Computed values

r2SCAN run on Fe2UO6 (P42/mnm, tetragonal) finished: ΔEf = -2.35 eV/atom
r2SCAN run on W4Be2C5 (R-3m, rhombohedral) finished: ΔEf = -0.17 eV/atom
r2SCAN+rVV10 run on RaCdSnTe4 (I-4, tetragonal) finished: ΔEf = -0.80 eV/atom
r2SCAN+D4 run on CuNbBr6 (P1, triclinic) finished: ΔEf = -0.85 eV/atom
r2SCAN run on Ca2PtRhO6 (P21/c, monoclinic) finished: ΔEf = -1.81 eV/atom
r2SCAN+rVV10 run on ordered CsMg0.5Cd0.5Br3 (Fm-3m, cubic) finished: ΔEf = -1.68 eV/atom
r2SCAN+rVV10 run on RbY2SbS5 (Cmc21, orthorhombic) finished: ΔEf = -1.70 eV/atom
r2SCAN run on Cs2CdGeTe4 (I-42m, tetragonal) finished: ΔEf = -0.76 eV/atom
r2SCAN+U run on MgNiFeO4 (C2/m, monoclinic) finished: ΔEf = -1.80 eV/atom
r2SCAN run on GdPt4Cd (F-43m, cubic) finished: ΔEf = -0.87 eV/atom
PBE run on K3WP3 (C2/m, monoclinic) finished: ΔEf = -0.36 eV/atom
PBEsol run on Zr2CuP (P21/m, monoclinic) finished: ΔEf = -0.93 eV/atom
PBE run on UCo4B4 (P42/nmc, tetragonal) finished: ΔEf = -0.42 eV/atom
r2SCAN run on NaPrMn2Se4 (Imma, orthorhombic) finished: ΔEf = -1.37 eV/atom
r2SCAN+rVV10 run on MgCd2MnTe4 (Pmn21, orthorhombic) finished: ΔEf = -0.64 eV/atom
r2SCAN run on LiPd2F5 (C2221) finished: ΔEf = -1.83 eV/atom
r2SCAN0 run on CsPF6 (P63/mmc, hexagonal) finished: ΔEf = -3.14 eV/atom [experiment: CsPF6 (Fm-3m): formation enthalpy = -2379 kJ/mol (298 K)]
PBE run on BaSnSb2 (I-42d, tetragonal) finished: ΔEf = -0.44 eV/atom
r2SCAN+U+rVV10 run on Ag2MnCl4 (P-42m) finished: ΔEf = -0.96 eV/atom
r2SCAN0 run on K3Mg2F7 (I4/mmm, tetragonal) finished: ΔEf = -3.54 eV/atom
r2SCAN run on K2NaGdF6 (Fm-3m, cubic) finished: ΔEf = -3.49 eV/atom
r2SCAN run on ZrMnAs (P4/nmm, tetragonal) finished: ΔEf = -0.84 eV/atom
LDA run on In2HfI6 (P-31m, trigonal) finished: ΔEf = -0.60 eV/atom
r2SCAN run on HfMnNi2 (Fm-3m) finished: ΔEf = -0.35 eV/atom